## Na6O(PO4)Cl in F-43m, (110) surface
r2SCAN+rVV10 results
surface energy: 0.6 J/m²